First-principles data

| Formula | Space group | Theory | Enthalpy of formation [eV atom⁻¹] |
|---|---|---|---|
| TiZrSrBaO6 | Pmmm, orthorhombic | DFT-PBE | -3.21 |